First-principles data

Formula & Case & Method & Remark & Result \\
\hline
In$_2$O$_3$ in the Ia-3 structure with 3.12% substitution of In by As (9.5×10²⁰ cm⁻³) & periodic array of neutral dopants, site beside 6 O, at the undoped r2SCAN lattice, second-lowest competing form, moved to the site beside 6 O, site symmetry -3 & r²SCAN & not checked against measurements & energy relative to the lowest-energy form with site symmetry 1 0.09 eV; interatomic distance from As averaged over its first nearest neighbors (1NN) 2.145 Å; As displacement from the substitutional site 0.00 Å \\
In$_2$O$_3$ in the Ia-3 structure with 3.12% substitution of In by B (9.5×10²⁰ cm⁻³) & periodic array of neutral dopants, site beside 6 O, at the undoped r2SCAN lattice, third-lowest competing form, site symmetry 2 & r²SCAN & not checked against measurements & energy relative to the lowest-energy form with site symmetry 1 1.27 eV; interatomic distance from B averaged over its first nearest neighbors (1NN) 2.460 Å; smallest interatomic separation between B and its nearest neighbors (NN) 1.270 Å; longest B nearest-neighbor bond length 3.211 Å; B displacement from the substitutional site 1.15 Å \\